Formula & Space group & Case & Method & Strain-induced change in total energy [meV/atom] & Average in-plane normal stress (+ tensile, − compressive) [GPa] \\
\hline
SrLaO4 & Cm & +0.75% biaxial strain in the (100) plane & r²SCAN & 0.498 & 0.636 \\